DFT results

In-Ga-Zn oxide (amorphous, 2:1:2 metal atomic ratio), In atom (bonded to 6 O; 3.79 Å from the defect) at interstitial H (charge -1; as a hydroxyl; nearest metals Zn at 2.5 Å, In at 2.6 Å, Ga at 2.6 Å, Zn at 2.6 Å and Zn at 2.7 Å); r²SCAN (remark: such values missed their lab check, which had only other elements; a learned potential made the glass; it may ionize in a larger cell; metals trap two of the electrons, and in HSE06 such forms are almost never as stable as charge +1); ¹¹⁵In nuclear quadrupole coupling constant (C_Q): -268 MHz; quadrupolar asymmetry: 0.23
amorphous ternary oxide containing indium and zinc in a mole ratio of 1 to 1, In atom (bonded to 6 O; 3.73 Å from the defect) at an O vacancy holding one H (charge -1; as H on metal; the missing O was bonded to 2 In and 1 Zn; nearest metals In at 1.6 Å, In at 1.8 Å, Zn at 2.3 Å, In at 3.2 Å and In at 3.3 Å); HSE06 on r2SCAN geometries (remark: such values missed their lab check, which had only other elements; a learned potential made the glass; the structure isn't a minimum in HSE06; it may ionize in a larger cell; metals trap two of the electrons, and in HSE06 such forms are almost never as stable as charge +1); ¹¹⁵In nuclear quadrupole coupling constant (C_Q): 249 MHz
amorphous In-Ga-Zn oxide (In:Ga:Zn = 2:1:1), In atom (bonded to 6 O; 3.87 Å from the defect) at an O vacancy holding two H (charge 0; as two H on metals; the missing O was bonded to 2 Ga and 1 Zn; nearest metals Ga at 1.9 Å, Zn at 1.9 Å, Ga at 2.2 Å, Ga at 2.8 Å and In at 3.6 Å); HSE06 on r2SCAN geometries (remark: such values missed their lab check, which had only other elements; a learned potential made the glass; includes a lasting rearrangement of the glass; the sign means little, as η is near 1); ¹¹⁵In nuclear quadrupole coupling constant (C_Q): 144 MHz
amorphous InGaZnO4, In atom (bonded to 5 O; to 6 O without the defect; 2.41 Å from the defect) at an O vacancy holding one H (charge +1; as H on metal; the missing O was bonded to 2 In and 2 Zn; nearest metals Zn at 1.9 Å, In at 2.0 Å, In at 2.4 Å, Zn at 2.5 Å and Zn at 3.8 Å); HSE06 on r2SCAN geometries (remark: such values missed their lab check, which had only other elements; a learned potential made the glass; the sign means little, as η is near 1); ¹¹⁵In nuclear quadrupole coupling constant (C_Q): -257 MHz
In-Ga-Zn oxide (amorphous, 5:1:6 metal atomic ratio), In atom (bonded to 5 O; 3.97 Å from the defect) at an O vacancy holding one H (charge -1; as H on metal; the missing O was bonded to 1 In, 1 Ga and 2 Zn; nearest metals Zn at 1.9 Å, Ga at 1.9 Å, In at 2.2 Å, Zn at 2.3 Å and Zn at 3.4 Å); LAK on r2SCAN geometries (remark: such values missed their lab check, which had only other elements; a learned potential made the glass; it may ionize in a larger cell; metals trap two of the electrons, and in HSE06 such forms are almost never as stable as charge +1; the sign means little, as η is near 1); ¹¹⁵In nuclear quadrupole coupling constant (C_Q): -141 MHz
In-Ga-Zn oxide (amorphous, 1:4:1 metal atomic ratio), In atom (bonded to 5 O; 2.95 Å from the defect) at interstitial H (charge -1; as a hydroxyl; nearest metals Ga at 2.4 Å, Ga at 2.4 Å, Ga at 2.5 Å, In at 2.7 Å and In at 2.9 Å); LAK on r2SCAN geometries (remark: such values missed their lab check, which had only other elements; a learned potential made the glass; metals trap two of the electrons, and in HSE06 such forms are almost never as stable as charge +1; includes a lasting rearrangement of the glass); ¹¹⁵In nuclear quadrupole coupling constant (C_Q): 161 MHz
In-Ga-Zn oxide (amorphous, 10:1:1 metal atomic ratio), In atom (bonded to 6 O; 3.62 Å from the defect) at interstitial H (charge -1; as a hydroxyl; nearest metals In at 2.6 Å, Ga at 2.7 Å, In at 2.7 Å, In at 3.1 Å and Zn at 3.2 Å); r²SCAN (remark: such values missed their lab check, which had only other elements; a learned potential made the glass; metals trap two of the electrons, and in HSE06 such forms are almost never as stable as charge +1; includes a lasting rearrangement of the glass); ¹¹⁵In nuclear quadrupole coupling constant (C_Q): -100 MHz; quadrupolar asymmetry: 0.20
amorphous In-Ga-Zn oxide (In:Ga:Zn = 2:2:1), In atom (bonded to 6 O; 3.73 Å from the defect) at interstitial H (charge -1; as H on metal; nearest metals Ga at 1.7 Å, Zn at 1.7 Å, In at 3.0 Å, Ga at 3.0 Å and In at 3.2 Å); LAK on r2SCAN geometries (remark: such values missed their lab check, which had only other elements; a learned potential made the glass; usually not the lowest form at this charge; includes a lasting rearrangement of the glass); ¹¹⁵In nuclear quadrupole coupling constant (C_Q): 192 MHz
In-Ga-Zn oxide (amorphous, 5:1:3 metal atomic ratio), In atom (bonded to 5 O; 3.44 Å from the defect) at an O vacancy holding one H (charge +1; as H on metal; the missing O was bonded to 3 In and 1 Zn; nearest metals In at 2.0 Å, In at 2.2 Å, Zn at 2.2 Å, In at 2.7 Å and In at 3.5 Å); r²SCAN (remark: such values missed their lab check, which had only other elements; a learned potential made the glass); ¹¹⁵In nuclear quadrupole coupling constant (C_Q): -117 MHz; quadrupolar asymmetry: 0.24
amorphous In-Ga oxide (In:Ga = 3:1), In atom (bonded to 6 O; 3.62 Å from the defect) at an O vacancy holding one H (charge -1; as H on metal; the missing O was bonded to 3 In and 1 Ga; nearest metals Ga at 1.3 Å, In at 1.7 Å, In at 2.6 Å, In at 2.6 Å and In at 3.7 Å); r²SCAN (remark: such values missed their lab check, which had only other elements; a learned potential made the glass; metals trap two of the electrons, and in HSE06 such forms are almost never as stable as charge +1); ¹¹⁵In nuclear quadrupole coupling constant (C_Q): -121 MHz; quadrupolar asymmetry: 0.21
a-In2O3, In atom (bonded to 6 O at 2.13 to 2.29 Å) (the higher in coupling of 2 such), defect-free, melt-quenched sample 4; HSE06 on r2SCAN geometries (remark: such values missed their lab check, which had only other elements; a learned potential made the glass); ¹¹⁵In nuclear quadrupole coupling constant (C_Q): 196 MHz
amorphous ternary oxide containing indium and zinc in a mole ratio of 2 to 1, In atom (bonded to 6 O at 2.09 to 2.52 Å), defect-free, melt-quenched sample 1; HSE06 on r2SCAN geometries (remark: such values missed their lab check, which had only other elements; a learned potential made the glass); ¹¹⁵In nuclear quadrupole coupling constant (C_Q): 277 MHz